Formula & Space group & Case & Functional & Remark & Surface formation energy [J/m^2] \\
\hline
BaSn2O3 (110) & C2/c, no. 15 & film thickness 15.0 Å & HISS+SOC & doubtful: it includes the strain energy of another functional's geometry & 0.44 \\
PtAuCuIn (100) & I-4m2, no. 119 & film thickness 9.9 Å & LDA & doubtful: it includes the strain energy of another functional's geometry & 1.55 \\
WRh & Pmma & (100) surface, 13.2 Å film & PET-MAD-S 1.6 (machine-learned potential) & - & 2.79 \\
CoNi2Au3Sn6 (100) & C2/m, no. 12 & film thickness 19.0 Å & LDA & doubtful: it includes the strain energy of another functional's geometry & 1.35 \\
CaMnRuSi2 (100) & I-4m2, no. 119 & film thickness 6.0 Å & HSE06 & doubtful: it includes the strain energy of another functional's geometry & 1.62 \\
AgCu5Zn4 (101) & P4/mmm, no. 123 & film thickness 11.4 Å & r²SCAN+SOC & doubtful: it includes the strain energy of another functional's geometry & 1.53 \\
CoPt2Cu4 (100) & Immm, no. 71 & film thickness 5.3 Å & WC & doubtful: it includes the strain energy of another functional's geometry & 2.31 \\
RbLiO (010) & Pnma, no. 62 & film thickness 8.7 Å & LDA & doubtful: it includes the strain energy of another functional's geometry & 0.72 \\